L12 Al3Sc(111) / 4 atomic planes of rock-salt TiN(001) / L12 Al3Sc(111) junction, stacked bottom to top, 3:10:3 surface unit cells, max. strain 2.3%, parallel close-packed directions, aligned electrodes by r2SCAN (remark: this method missed its lab check; an idealized interface) -> W_adh of the upper Al3Sc on TiN 1.31 J/m2
L12 Al3Sc(111) / 11 atomic planes of Ta-terminated rock-salt TaN(111) / L12 Al3Sc(111) junction, stacking sequence from the bottom, 4:13:4 surface-cell match, coherency strain at most 2.1%, relative azimuthal rotation of close-packed rows between neighbours 14° then 14°, twin relationship between the leads by RPBE (remark: the same calculation in r2SCAN missed its lab check; an idealized interface) -> W_adh of the upper Al3Sc on TaN 3.10 J/m2
bcc-Mo(110)/RuAl(110) (CsCl structure) heterointerface, stack given from the bottom upwards, 11:6 matched surface cells, coherency strain up to 0.6%, azimuthal misorientation 9° between successive crystals' close-packed rows by r2SCAN (remark: this method missed its lab check; an idealized interface; it has moments that may be an artifact) -> interfacial work of adhesion, RuAl overlayer on Mo 4.57 J/m2
Ru(0001) under a methylated silica monolayer that faces it with 4 methyl groups per Si8O12 cell, model low-k dielectric by rev-vdW-DF2 (remark: not checked against measurements; an idealized interface) -> adhesion work 0.152 J/m2
coincidence interface of RuAl(110) with N-terminated TiN(111), 13:21 coincidence cell, rotation angle 11.3°, TiN strained by 1.7% and -1.2% by r2SCAN+rVV10 (remark: the same calculation in r2SCAN missed its lab check; an idealized interface) -> adhesion work 3.27 J/m2
the hcp Ru(0001) / 4 atomic planes of rock-salt TiC(001) / hcp Ru(0001) junction, listed from the bottom up, matched at 15:10:15 surface cells, strained by up to 1.8%, each crystal's close-packed rows turned from the last one's by 4° then 4° by r2SCAN (remark: this method missed its lab check; an idealized interface) -> work of adhesion between the TiC and the upper Ru 3.20 J/m2
the bcc Mo(110) / Si-terminated fluorite CoSi2(111) junction, listed from the bottom up, matched at 15:8 surface cells, strained by up to 2.4%, each crystal's close-packed rows turned from the last one's by 5° by RPBE (remark: the same calculation in r2SCAN missed its lab check; an idealized interface; a layer is distorted or partly rebuilt) -> interfacial work of adhesion, CoSi2 overlayer on Mo 3.07 J/m2
N-terminated rock-salt TaN(111) / C54 TiSi2(001) junction, stack reads bottom to top, 7-to-3 surface-cell matching with strain ≤ 0.3%, crystal-to-crystal rotation of close-packed rows 18°, lattice constants a < b < c by r2SCAN (remark: this method missed its lab check; an idealized interface) -> adhesion energy of TiSi2 on TaN 1.40 J/m2
the Ti-terminated rock-salt TiN(111) / Al-terminated θ-CuAl2(110) junction, listed from the bottom up, matched at 19:7 surface cells, strained by up to 1.4%, each crystal's close-packed rows turned from the last one's by 10° by r2SCAN (remark: this method missed its lab check; an idealized interface) -> adhesion energy of CuAl2 on TiN 3.11 J/m2
bcc Mo(110) / D022 Al3Nb(112) junction, stack given from the bottom up, 12/3 in-plane cell matching, maximum strain 0.7%, parallel close-packed rows by r2SCAN (remark: this method missed its lab check; an idealized interface) -> interfacial work of adhesion, Al3Nb overlayer on Mo 4.16 J/m2
coherent interface of Ir(111) with Ru(0001), 1:1 coincidence cell, rotation angle 0°, Ru strained by 0.5% and 0.5% by r2SCAN+rVV10 (remark: the same calculation in r2SCAN missed its lab check; an idealized interface) -> adhesion work 6.35 J/m2
bcc Mo(110) / Zr-terminated CrB-type ZrSi(010) junction, stack given from the bottom up, 12/6 in-plane cell matching, maximum strain 1.7%, parallel close-packed rows by r2SCAN (remark: this method missed its lab check; an idealized interface; it has moments that may be an artifact) -> interfacial work of adhesion, ZrSi overlayer on Mo 3.28 J/m2
Rh2Si-terminated MnP-type RhSi(101) / 7 atomic planes of N-terminated rock-salt TiN(111) / Rh2Si-terminated MnP-type RhSi(101) junction, bottom layer first, near-coincidence cell with 4, 14 and 4 surface unit cells, strain no more than 3.8%, twist angles between neighbouring crystals' close-packed directions θ_1 = 8°, θ_2 = 8°, parallel lead orientations (no twin) by RPBE (remark: the same calculation in r2SCAN missed its lab check; an idealized interface; a lower structure may exist) -> W_adh of the upper RhSi on TiN 1.27 J/m2
coincidence interface of Si-terminated CoSi2(111) with two sheets of graphene, 3:7 surface unit cell match, twist angle 10.9°, graphene strain 0.1% and 0.1% by r2SCAN (remark: this method missed its lab check; an idealized interface) -> adhesion work 0.09 J/m2
the fcc Ir(111) / 6 atomic planes of rock-salt TiN(001) / fcc Ir(111) junction, listed from the bottom up, matched at 16:11:16 surface cells, strained by up to 2.4%, each crystal's close-packed rows turned from the last one's by 4° then 4°, the two leads twinned by r2SCAN (remark: this method missed its lab check; an idealized interface) -> work of adhesion between the TiN and the upper Ir 2.33 J/m2
D513 Ni2Al3(11-20) / 7 atomic planes of Ta-terminated rock-salt TaN(111) / D513 Ni2Al3(11-20) junction, stacking listed from the bottom, 4:16:4 coincidence supercell, up to 2.1% strain, close-packed rows aligned by r2SCAN (remark: this method missed its lab check; an idealized interface) -> W_adh of the upper Ni2Al3 on TaN 3.98 J/m2